Calculations on ordered YCoSi0.5Ge0.5 (Imma, orthorhombic) with r2SCAN+rVV10 yield a volume per atom of 17.5 Å³ per atom.
Calculations on YAlB (Cmcm, orthorhombic) with AM05 yield a DOS within ~0.2 eV of E_F of 0.507 states/eV per atom.
Calculations on Ti3TaZn2 (P-3m1) with PBEsol+SOC yield a DOS within ~0.2 eV of E_F of 1.283 states/eV per atom.
With MS2, we obtain for TiMoSi (P4/nmm, tetragonal) a DOS within ~0.2 eV of E_F of 0.633 states/eV per atom.
With PET-MAD-S 1.6 (machine-learned potential), we obtain for BaLiCuSi (R3m, rhombohedral) a volume per atom of 22.2 Å³ per atom.
Calculations on LaBiCu2O2Te2 (P4mm, tetragonal) with DFT-PBEsol (remark: without LO-TO splitting) yield a highest Γ-point phonon frequency of 398 cm^-1.
With PET-OMAD-S (machine-learned potential), we obtain for AgAlSiTe2Se2 (C2) a volume per atom of 26.7 Å³ per atom.
Calculations on Ba2ZnO2ClBr (I4mm, tetragonal) with GAM yield an elastic stiffness coefficient c13 of 19.73 GPa, an elastic stiffness coefficient c33 of 34.98 GPa, an elastic stiffness coefficient c44 of 13.46 GPa, a Poisson's ratio (Voigt–Reuss–Hill average) of 0.282, a speed of sound (longitudinal, polycrystalline) of 3.549 km/s and a v_t (polycrystal) of 1.954 km/s.
With DFT-HSE06, we obtain for Mg3Cu2In (P4/mmm) (+1.5% biaxial strain in the (001) plane) (remark: doubtful: this method may have relaxed the cell to another structure than the given one) a wavenumber of the lowest-lying optical phonon at the Brillouin zone centre (negative if imaginary) of 65.77 cm^-1.
Calculations on GeCd2Zn3O6 (R3) with PET-OMat-S (machine-learned potential) yield an elastic stiffness coefficient c44 of 10.84 GPa, a Poisson's ratio (Voigt–Reuss–Hill average) of 0.395, a speed of sound (longitudinal, polycrystalline) of 4.601 km/s, a v_t (polycrystal) of 1.916 km/s and an elastic-constant Debye temperature T_D of 266.4 K.
Calculations on Nb6MoPt (Pm-3) with DFT (LDA) yield a DOS within ~0.2 eV of E_F of 1.060 states/eV per atom.
With DFT-PBEsol, we obtain for Sr2ZnBi2 (Cmc21) a maximum phonon frequency at Γ (simulation cell) of 152.0 cm^-1.
Calculations on dihafnium sulfide (P6_3/mmc, hexagonal) (uniaxially strained by +2.4% along [11-20]) with DFT-PBEsol yield a DOS within ~0.2 eV of E_F of 0.422 states/eV per atom, an elastic strain energy of 4.808 meV/atom and a uniaxial normal stress (compression negative) of 3.490 GPa.
Calculations on TiMoRu3Co3 (P-4m2) with BLYP yield a DOS within ~0.2 eV of E_F of 1.180 states/eV per atom.
Calculations on NaK3ZrSe4 (P-43m, cubic) with DFT-PBEsol yield an E_form of -1.02 eV per atom.
With DFT-HSE06, we obtain for ordered Cd0.75Zn0.25Te0.75S0.25 (Pmm2, orthorhombic) (uniaxially strained by +2% along [001]) (remark: without LO-TO splitting) a highest Γ-point phonon frequency of 251 cm^-1.
With PBEsol+D3, we obtain for NaGeAs (P3m1, trigonal) a wavenumber of the lowest-lying optical phonon at the Brillouin zone centre (negative if imaginary) of 99.23 cm^-1.
With MS-B86bl, we obtain for VSn2S2Se4 (P3m1, trigonal) (in the TaSn2S2Se4 lattice) a net magnetization of 0.11 μB per atom.
With HISS+SOC, we obtain for HfS2 (Pca21) a volume per atom of 19.6 Å³ per atom.
With AM05, we obtain for ZnNi2Cu3 (P6/mmm) (on the lattice of MgNi2Cu3) a DOS within ~0.2 eV of E_F of 0.510 states/eV per atom and a max. atomic spin moment m_s of 0.000 μB.
With DFT-HSE06, we obtain for Ta2WN3 (P-62c, hexagonal) (in the Ta2NbN3 lattice) a wavenumber of the lowest-lying optical phonon at the Brillouin zone centre (negative if imaginary) of 109.8 cm^-1.
Calculations on InSiO3 (P-31m, trigonal) with DFT (LDA) yield a bulk modulus of 133 GPa.
Calculations on Li2GeSe2Te (Imm2) (+1.5% biaxial strain in the (001) plane) with DFT (LDA) yield a computed band gap of 0.87 eV.
With SevenNet-0 (machine-learned potential), we obtain for ordered CaCdSi0.25Ge0.75 (I4mm, tetragonal) a wavenumber of the lowest-lying optical phonon at the Brillouin zone centre (negative if imaginary) of 61.17 cm^-1.